| crystal | symmetry | case | functional | calculated bandgap [eV] | measured |
|---|---|---|---|---|---|
| β-HGaO₂ | Pmn2₁ | - | HSE06@PBE | 5.1 | HGaO2 (α, orthorhombic, Pnma): optical gap 5.27 eV (direct allowed, sol-gel film on quartz annealed at 300 C, UV-VIS absorption) |
| Cs2PtC2 | P-3m1 | - | MS2 | 1.2 | - |
| K₂PdF₄ | P4/mmm | - | rev-vdW-DF2 | 1.1 | - |
| rock-salt SrS | Fm3̄m | pressure: 1 GPa | GGA-PBEsol | 2.2 | SrS (face-centred cubic, Fm-3m) at ambient pressure: band gap 4.3 eV |
| Ba₂Si | Pnma | - | LDA | 0.0 | - |
| fcc Ir | Fm3̄m | +3% equibiaxial strain in (001) | r²SCAN | 0.0 | unstrained Ir (fcc, Fm-3m): band gap 0 eV (a metal, no gap) |
| B₂AsSb | R3m | +3% [0001] uniaxial strain | PBE0@PBE | 1.7 | - |
| zinc-blende InP | - | -1.2% [111] uniaxial strain | GW (G0W0 from PBE) | 1.1 | unstrained InP (F-43m): band gap 1.3 eV (300 K) |